First-principles data

According to DFT-PBEsol, the cadmium gallium bismuth sulfide CdGa4Bi4S [R3m] has an enthalpy of formation of -0.07 eV atom⁻¹.

According to DFT-HSE06, CdBe4SSe4 [I-4m2] has an enthalpy of formation of -0.89 eV atom⁻¹.

According to optB88-vdW, ordered ScAl0.75Ga0.25O3 [P-1] (remark: doubtful: it includes the strain energy of another functional's geometry) has an enthalpy of formation of -3.46 eV atom⁻¹.

According to PET-OMAD-S (machine-learned potential), InAl3N3As [P3m1] has an enthalpy of formation of -0.60 eV atom⁻¹.

At the DFT-HSE06 level, Tl2HSCl [P4mm] shows an enthalpy of formation of -0.54 eV atom⁻¹.

At the DFT (LDA) level, PtIr2Cu3 [P-6m2] shows an enthalpy of formation of 0.08 eV atom⁻¹.

At the r²SCAN+rVV10 level, ordered Ba5Sb0.5P3.5 [C2] shows an enthalpy of formation of -1.28 eV atom⁻¹.

At the RPA@PBEsol level, the nickel platinum hydride NiPtH6 [R-3] (remark: doubtful: it includes the strain energy of another functional's geometry) shows an enthalpy of formation of 0.26 eV atom⁻¹.

According to PBEsol+D3(BJ), InGa3Sb3As [Pm] (remark: doubtful: it includes the strain energy of another functional's geometry) has an enthalpy of formation of -0.07 eV atom⁻¹.

At the DFT-r2SCAN level, YPd2Al [P63/mmc] shows an enthalpy of formation of -0.98 eV atom⁻¹.

At the DFT (LDA) level, KCa2InI6 [R3] shows an enthalpy of formation of -1.69 eV atom⁻¹.

According to DFT-HSE06, the cadmium mercury zinc selenide Cd2HgZn3Se6 [P3m1] has an enthalpy of formation of -0.72 eV atom⁻¹.